Simulation summary

CsNaPdO2 in C2/m
functional: PBEsol
ΔHf: -1.01 eV/atom

Sc₂SnSe₄ in C2/m, #12
functional: LDA
ΔHf: -1.32 eV/atom